First-principles data

Compound; System; Theory; Remark; E_B(Ru 3d5/2) (E_F = 0, calibrated to one experimental line) [eV]; Ruthenium 3d5/2 core-electron binding energy shift (ΔCEBE) from the same level in the substrate [eV]; Ru 3d5/2 core-level shift excluding final-state screening, relative to the same line of the substrate [eV]; Ru 3d5/2 final-state shift vs. the substrate line [eV]
Ru(0001) with a quarter monolayer of atomic oxygen adsorbed at hcp hollows in a (2×2) arrangement; "surface Ru atom (bonded to 9 Ru, and to C of the adsorbate; 1.2 Å below the adsorbate-free surface's top heavy atom) beside reacted ZnMe2 (split into CH3Zn (on Ru) and CH3 (on Ru)), adsorbate coverage of 0.99 per nm²"; r2SCAN ΔSCF on r2SCAN+rVV10 geometries; "its lab check passed, but had no case like this; other products may be lower"; 279.61; -0.38; -0.34; -0.04